Simulation summary

When Y3SeBr4Cl3 (space group P3m1) is calculated with r2SCAN+rVV10, the EFG Vzz (Y) is 2.39 ×10²¹ V/m², the ηQ(Y) is 0.17, the EFG Vzz (Se) is 0.89 ×10²¹ V/m², the ηQ(Se) is 0.00, the EFG Vzz (Cl) is -5.18 ×10²¹ V/m² and the ηQ(Cl) is 0.51. When NiRh4Ga3 (space group Pmmm, no. 47) is calculated with r2SCAN meta-GGA, the EFG Vzz (Ni) is -6.61 ×10²¹ V/m², the ηQ(Ni) is 0.12, the magnitude of the Ni quadrupole coupling constant is 25.9 MHz and the highest ν_NQR(Ni) is 13.0 MHz. We ran r2SCAN meta-GGA on Pd3CuZn2 (space group P4/mmm, no. 123) and found that its EFG Vzz (Cu) is 0.33 ×10²¹ V/m², its ηQ(Cu) is 0.00, its magnitude of the Cu quadrupole coupling constant is 1.76 MHz, its highest ν_NQR(Cu) is 0.882 MHz, its EFG Vzz (Zn) is -0.87 ×10²¹ V/m² and its ηQ(Zn) is 0.00. We ran r2SCAN+U on CdIn2NpCl8 (space group P2/m, no. 10) and found that its EFG Vzz (Cd) is -17.7 ×10²¹ V/m², its ηQ(Cd) is 0.25, its EFG Vzz (In) is 2.94 ×10²¹ V/m², its ηQ(In) is 0.97, its magnitude of the In quadrupole coupling constant is 54.9 MHz and its highest ν_NQR(In) is 8.41 MHz. We ran r2SCAN+U on MgFeSnF6 (space group C2, no. 5) and found that its EFG Vzz (Sn) is 1.52 ×10²¹ V/m² and its ηQ(Sn) is 0.35. We ran r2SCAN meta-GGA on NaNiH3 (space group Pm-3m, no. 221) and found that its EFG Vzz (Na) is 0.00 ×10²¹ V/m², its EFG Vzz (Ni) is 0.00 ×10²¹ V/m², its EFG Vzz (H) is 0.89 ×10²¹ V/m², its ηQ(H) is 0.00, its magnitude of the H quadrupole coupling constant is 0.061 MHz and its highest ν_NQR(H) is 0.046 MHz. When Hf4SnC2Sb (space group P-6m2, no. 187) is calculated with r2SCAN meta-GGA, the EFG Vzz (Sn) is -29.1 ×10²¹ V/m², the ηQ(Sn) is 0.00, the EFG Vzz (C) is 0.09 ×10²¹ V/m², the ηQ(C) is 0.00, the EFG Vzz (Sb) is -15.9 ×10²¹ V/m² and the ηQ(Sb) is 0.00. When InP3 (space group R-3m) is calculated with r2SCAN meta-GGA, the EFG Vzz (In) is 5.90 ×10²¹ V/m², the ηQ(In) is 0.00, the magnitude of the In quadrupole coupling constant is 110 MHz, the highest ν_NQR(In) is 18.3 MHz, the EFG Vzz (P) is -5.07 ×10²¹ V/m² and the ηQ(P) is 0.94. We ran r2SCAN meta-GGA on Lu3Rh9Sn3Si2 (space group P-62m, no. 189) and found that its EFG Vzz (Lu) is -2.23 ×10²¹ V/m², its ηQ(Lu) is 0.99, its magnitude of the Lu quadrupole coupling constant is 188 MHz, its highest ν_NQR(Lu) is 36.1 MHz, its EFG Vzz (Sn) is 3.26 ×10²¹ V/m² and its ηQ(Sn) is 0.93. When NbVP (space group Pnma) is calculated with r2SCAN meta-GGA, the EFG Vzz (Nb) is -2.04 ×10²¹ V/m², the ηQ(Nb) is 0.70, the magnitude of the Nb quadrupole coupling constant is 15.8 MHz, the highest ν_NQR(Nb) is 2.52 MHz, the EFG Vzz (V) is -2.01 ×10²¹ V/m² and the ηQ(V) is 0.52. We ran r2SCAN meta-GGA on Zr6Os7Ga16 (space group Fm-3m) and found that its EFG Vzz (Zr) is 8.91 ×10²¹ V/m², its ηQ(Zr) is 0.00, its magnitude of the Zr quadrupole coupling constant is 37.9 MHz and its highest ν_NQR(Zr) is 11.4 MHz. We ran r2SCAN meta-GGA on Sc4NiB14 (space group P4/mnc, no. 128) and found that its EFG Vzz (Sc) is -2.24 ×10²¹ V/m², its ηQ(Sc) is 0.21, its magnitude of the Sc quadrupole coupling constant is 11.9 MHz, its highest ν_NQR(Sc) is 2.54 MHz, its EFG Vzz (Ni) is 4.68 ×10²¹ V/m² and its ηQ(Ni) is 0.00.